Simulation summary

W3MoSSe7 (space group P3m1), Re substituting for W (site 3 of 3), 1 in 9 by PBE+D3(BJ) → lattice constant a 3.254 Å, length of lattice vector c 25.34 Å, doped-site bond distance d_avg, averaged over the 6 nearest neighbours 2.524 Å, atomic volume change ΔΩ/Ω_0 -0.747 %
C15 ZrV2 by DFT-PBEsol → lattice constant a 7.257 Å [expt.: a = 7.448 Å (MgCu2 type (C15))]
monoclinic MoSSe (space group Cm) by PBE+D3(BJ) → lattice constant a 25.51 Å, b 3.212 Å, length of lattice vector c 5.559 Å
TaNb2C3 (space group Immm) by DFT-PBE → lattice constant a 3.171 Å, b 4.475 Å, length of lattice vector c 9.516 Å, density ρ 9.907 g/cm³, average nearest-neighbor distance 2.233 Å, min. internuclear distance 2.228 Å
chalcopyrite MgSnAs2 (space group I-42d), Ga substituting for Mg, 12.5% Ga by DFT-PBE → lattice constant a 6.152 Å, length of lattice vector c 12.08 Å, doped-site bond distance d_avg, averaged over the 4 nearest neighbours 2.541 Å, atomic volume change ΔΩ/Ω_0 -0.019 %
3R-copper indium oxide, Ni incorporated on the Cu sublattice, 1/7 substitution by DFT-r2SCAN → lattice constant a 3.314 Å, length of lattice vector c 17.38 Å, doped-site bond distance d_avg, averaged over the 2 nearest neighbours 1.816 Å, atomic volume change ΔΩ/Ω_0 0.113 %
cubic Si4Ge3C (space group P-43m), Mg incorporated on the Si sublattice, 1/16 substitution by DFT-PBE → lattice constant a 5.316 Å, mean shortest interatomic distance from the doping site 2.152 Å, atomic volume change ΔΩ/Ω_0 0.943 %
monoclinic SnGeO4 (space group P2_1/c) by DFT-PBE → lattice constant a 4.966 Å, b 4.970 Å, length of lattice vector c 4.991 Å, density ρ 6.896 g/cm³, average nearest-neighbor distance 1.942 Å, angle between the a and c axes of the conventional cell 93.43 deg